Computed values

Q: What does PBEsol ΔSCF on r²SCAN geometries give for an O atom (bonded to 1 Ti at 2.07 Å and 3 Zr at 2.11 to 2.16 Å; 2.0 Å into the amorphous ZrO2 from the electrode's outer plane) in a stack of amorphous ZrO2 between TiN(001) electrodes (remark: atoms' shifts narrowly missed their lab check; one small model of the interface; the stack has a lower, rebuilt form; the oxide's binding energies are probably too high)?
A: The O 1s BE (vs. EF, calibrated to one measured line) is 531.15 eV.

Q: What does LAK on r²SCAN geometries give for an O atom (bonded to 4 In; 2.74 Å from the defect) (the higher in coupling of 2 such) at an O vacancy holding one H (charge +1; as H on metal; the missing O was bonded to 4 In; nearest metals In at 2.2 Å, In at 2.2 Å, In at 2.3 Å, In at 2.3 Å and In at 3.4 Å) in amorphous oxide with a metal composition of In:Ga:Zn = 10:1:1 (remark: such values missed their lab check; a learned potential made the glass)?
A: The nuclear quadrupole coupling constant C_Q of ¹⁷O is 2.83 MHz.

Q: What does HSE06-D3(BJ)//r²SCAN+rVV10 give for the reaction Al(acnac)* + 2 F* → Al vacancy + AlF2(acnac)(g) (acnac = 4-iminopent-2-en-2-olate) at a top Al atom (originally bonded to 3 O and 3 F) on α-Al₂O₃(0001) slab with a fluorinated surface holding 15.3 F per nm² (periodic surface cell, 1.37 nm² in area) (remark: not checked against measurements)?
A: The desorption energy (E_des) of the etch product is 2.02 eV.

Q: What does ωB97X-D3(BJ) give for gaseous InMe3(SMe2) (name: (dimethyl sulfide)trimethylindium)?
A: The Hirshfeld partial charge on indium is 0.45 e, the sum of Hirshfeld atomic charges within each CH3 ligand is -0.23 e and the Hirshfeld charge on the dimethyl sulfide ligand is 0.26 e.

Task: estimate the harmonic transition-state theory on optB88-vdW//rev-vdW-DF2 result for the reaction cyclo[CH(O)CHCHCHCHCH]* → cyclo[CCHCH(O)CHCHCH]* + H* on Ru(0001) (remark: the same calculation in rev-vdW-DF2 missed its lab check on barriers).
Answer: log10 of the rate constant of the forward reaction in s⁻¹ at 200 °C 5.0, log10 of the rate constant of the forward reaction in s⁻¹ at 300 °C 6.5, log10 of the rate constant of the forward reaction in s⁻¹ at 400 °C 7.5 and common logarithm of the rate constant of the back reaction in s⁻¹ per site, at 300 °C and unit coverages 8.7

Q: What does CCSD(T)//ωB97X-D3(BJ) give for the gas-phase ion-pair formation e⁻ + AlMeF2 → AlF2⁻ + CH3⁺ + e⁻ (remark: not checked against measurements)?
A: The thermodynamic threshold (T = 0 K) is 11.44 eV.

Task: estimate the HSE06 on r²SCAN geometries result for an O atom (bonded to 1 In, 1 Ga and 2 Zn; 3.50 Å from the defect) at interstitial H (charge +1; as a hydroxyl; nearest metals In at 2.4 Å, In at 2.6 Å, Zn at 2.8 Å, Zn at 2.8 Å and Ga at 2.8 Å) in amorphous InGaZnO₄ generated with a cooling rate of 270 K/ps (remark: such values missed their lab check; a learned potential made the glass).
Answer: nuclear quadrupole coupling constant C_Q of ¹⁷O 1.59 MHz

Task: estimate the PBE0-D3(BJ)/SMD//B3LYP-D4 with no outer waters result for the ligand exchange reaction [Co(H₂O)₆]³⁺ + C₂H₂N₃⁻ → [Co(C₂H₃N₃)(OH)(H₂O)₄]²⁺ + H₂O in water (ligand, in any protonation state: 1,2,4-triazole) (remark: the same calculation in ωB97M-V/SMD missed its lab check; the method's mean absolute error on like measurements is 8.8 log units).
Answer: decadic logarithm of the complexation constant at 25 °C 28.2